Calculated properties

1. AgZn4Ga (space group C2/c): r²SCAN mean atomic volume 15.8 Å³ per atom
2. Tl₂HgNpCl₆ (space group No. 146): r²SCAN+rVV10 mean atomic volume 35.2 Å³ per atom
3. Ra2PrBiO6 (space group R-3): r²SCAN mean atomic volume 17.5 Å³ per atom
4. ScPd₅Al (space group No. 123): r²SCAN mean atomic volume 15.9 Å³ per atom